When SrYCuSe₃ in No. 63 is calculated with DFT (PBEsol) (remark: doubtful), the static ε_r is 16.5.